{"formula": "gas-phase reaction AlMeCl2 + HF → AlFCl2 + CH4", "xc": "ωB97M(2)//PBE0-D3(BJ)", "remark": "not checked against measurements; the reactants first form a complex; the barrier from the reactants' complex may be much higher", "Δ‡H (one step, 298 K, from separated reactants) [kJ mol⁻¹]": -12.7}
{"formula": "homogeneous gas-phase protolytic reaction between SiH3N(CH3)2 and HI producing SiH2IN(CH3)2 and H2", "xc": "PW6B95-D3(BJ)//ωB97X-D3(BJ)", "remark": "the same calculation in ωB97M-V missed its lab check on activation energies", "enthalpy of the singlet transition state relative to the separated reactants at 298 K [kJ mol⁻¹]": 94.8}
{"formula": "the gas-phase silylation VOCl3 + SiH4 → VO(SiH3)Cl2 + HCl", "xc": "r2SCAN-D4//ωB97X-D3(BJ)", "remark": "not checked against measurements", "enthalpy of the singlet transition state relative to the separated reactants at 298 K [kJ mol⁻¹]": 152.6}
{"formula": "gas-phase reaction CoCp(CO) + Si(OH)(OSiH3)3 → CoH(OSi(OSiH3)3)Cp(CO)", "case": "second reactant: a molecular model of a lone silanol; surface modeled: silica", "xc": "ωB97M-V//ωB97X-D3(BJ)", "remark": "not checked against measurements", "enthalpy of the singlet transition state relative to the separated reactants at 298 K [kJ mol⁻¹]": 81.7}